Computed values

Compound	Symmetry	Method	Average distance d$_{avg}$ from C to the 6 nearest atoms [Å]	Average distance d$_{avg}$ from B to the 6 nearest atoms [Å]
Zr$_{4}$Hf$_{2}$BC$_{3}$	C2	r2SCAN	2.327	2.377